{"compound": "La/Nb co-doped tetragonal HfO2 (P42/nmc) with 6.25% La and 6.25% Nb on the cation sites", "system": "relaxed lattice parameters and positions (zero stress), one Hf28La2Nb2O64 SQS, no configurational averaging", "method": "DFT-r2SCAN", "remark": "not checked against measurements; the tetragonal cell is distorted, and is tetragonal only on average", "mean optical dielectric constant": 4.79}
{"compound": "non-crystalline AlOF", "system": "reaction Al* + 3 F* + 3 H2(g) → Al vacancy + AlH3(g) + 3 HF(g) at a top Al atom (originally bonded to 4 F and 2 O), reconstructed surface, 1.39 nm² cell", "method": "ωB97M-V//r2SCAN+rVV10", "remark": "r2SCAN+rVV10 missed its lab check on which materials etch; one site of one small amorphous model", "overall reaction energy per removed atom [eV]": 10.45}
{"compound": "P-4m2 phase of Si3Ge with bismuth substituted for 0.694% of its silicon atoms (2.5×10²⁰ dopants per cm³)", "system": "ordered alloy, periodic array of neutral dopants, site beside 2 Si and 2 Ge, at the undoped r2SCAN lattice, site symmetry mm2", "method": "DFT-r2SCAN", "remark": "not checked against measurements; another form is close in energy, and other methods may prefer it", "mean radius R1 of the first coordination shell of Bi [Å]": 2.651, "shortest nearest-neighbour bond length at the bismuth atom [Å]": 2.631, "largest distance from Bi to a nearest neighbor [Å]": 2.671, "displacement Δr of Bi relative to the host lattice site [Å]": 0.01, "average first-shell distance around the replaced atom in the undoped lattice [Å]": 2.379}
{"compound": "N on O's site in amorphous In2O3", "system": "at an O site originally bonded to In at 2.07 Å, In at 2.08 Å, In at 2.14 Å", "method": "HISS", "remark": "a learned potential made the glass; not checked against measurements, and a related check on crystals missed; a single hole may be bound too weakly; one site in one model", "Ec − ε(1+/0) [eV]": 1.12, "Ec − ε(0/1-) [eV]": 0.24, "ε(1+/0) − Ev [eV]": 1.85, "ε(0/1-) − Ev [eV]": 2.72}